First-principles data

With r²SCAN+U, we obtain for AuO in Pbam a calculated energy band gap of 0.19 eV. Calculations on a (102) slab of MnCoB in Pnma with r2SCAN yield a work function Φ of 3.93 eV. Calculations on Cr$_{2}$SnBi in P$\bar{6}$m2 with r²SCAN+rVV10 yield a largest site-resolved magnetic moment of 3.40 μ_B, a magnetisation μ$_{0M}$ of 0.00 T, a magnitude of the spin polarisation of the Fermi-level density of states of 0.00 % and a ferromagnetic stabilization energy relative to the lowest competing magnetic order of -259.2 meV per magnetic atom. With r2SCAN, we obtain for Mn$_{2}$SiN$_{3}$ in Cmc2$_{1}$ a largest site-resolved magnetic moment of 3.50 μ_B, a magnetisation μ$_{0M}$ of 0.00 T, a magnitude of the spin polarisation of the Fermi-level density of states of 0.00 % and a ferromagnetic stabilization energy relative to the lowest competing magnetic order of -249 meV per magnetic atom. Calculations on NiCo$_{2}$SnO$_{6}$ in Pc with r²SCAN+U+rVV10 yield a volume of 9.4 Å³ per atom. With r²SCAN+U, we obtain for Ni(BF$_{4}$)F$_{2}$ in P$\bar{1}$ a density of 3.24 g/cm^3 and an energy relative to competing phases of 31 meV atom⁻¹. With r2SCAN, we obtain for Co$_{8}$Ni$_{6}$Pd$_{3}$Cu$_{11}$ in P4/mmm a ΔH$_{f}$ of -0.02 eV/atom. With HSE06, we obtain for BeB$_{10}$CAs$_{2}$ in Cm a calculated energy band gap of 3.13 eV. Calculations on the (111) surface of Mg3NbFeCo in F-43m with r2SCAN yield a surface formation energy of 1.25 J/m2. With r2SCAN, we obtain for ScTa$_{3}$N$_{6}$ in Pmn2$_{1}$ a density of 9.95 g/cm^3, an energy relative to competing phases of 115 meV atom⁻¹ and a cohesive energy (E$_{coh}$) of 7.00 eV/atom. Calculations on LaCoN in P42/mmc with r2SCAN yield a volume of 16.6 Å³ per atom. With r2SCAN, we obtain for Ti$_{7}$TaFe$_{8}$ in Pm$\bar{3}$m a density of 7.66 g/cm^3, an energy relative to competing phases of 17 meV atom⁻¹, a cohesive energy (E$_{coh}$) of 5.07 eV/atom and a D(E$_{F}$) of 0.46 per eV per atom. Calculations on Cs$_{2}$NiO$_{3}$ in Cmcm with HSE06 yield a net magnetization of 0.00 μB per atom. With r²SCAN+U, we obtain for BaLaFeMoO6 in P-42c a ΔH$_{f}$ of -2.68 eV/atom. Calculations on SrCu$_{2}$O$_{3}$ in Cmmm with r2SCAN yield a net magnetization of 0.00 μB per atom. Calculations on Ti2SnRu3O12 in I41md with r²SCAN+U yield a B$_{0}$ of 244 GPa. Calculations on Ca$_{4}$NiO$_{5}$ in C2/m with r²SCAN+U yield a ΔH$_{f}$ of -2.82 eV/atom. With r²SCAN+U, we obtain for Cu$_{2}$ZnNiO$_{5}$ in P2/m a ΔH$_{f}$ of -1.04 eV/atom. Calculations on Mg$_{2}$Ga$_{2}$O$_{5}$ in P$\bar{1}$ with r2SCAN yield a density of 4.90 g/cm^3, an energy relative to competing phases of 22 meV atom⁻¹ and a cohesive energy (E$_{coh}$) of 5.09 eV/atom. Calculations on a (311) slab of Fe$_{2}$VGa in Fm$\bar{3}$m with r2SCAN yield a work function Φ of 4.08 eV. Calculations on a (102) slab of Nb$_{4}$V$_{12}$BeB$_{9}$ in P4/mcc with r2SCAN yield a work function Φ of 4.21 eV. Calculations on AgP2 in P21/c with G0W0 from r²SCAN yield a smallest vertical quasi-particle gap at the G₀W₀ level with an r²SCAN reference of 1.25 eV and an energy difference between the lowest direct and fundamental quasiparticle gaps (G₀W₀, r²SCAN starting point) of 0.10 eV. Calculations on VMoF8 in P21 with r²SCAN+U+rVV10 (remark: the magnetic order is undecided) yield a net magnetization of 0.30 μB per atom. Calculations on a (210) slab of PdIn in P2$_{1}$3 with PBEsol yield a surface formation energy of 1.27 J/m2.